compound	symmetry	theory	longitudinal speed of sound in a polycrystal [km/s]	transverse speed of sound in a polycrystal [km/s]	elastic Debye temperature [K]
cubic Mg2YAg	F-43m	PET-OMAD-S (machine-learned potential)	4.145	2.145	256.5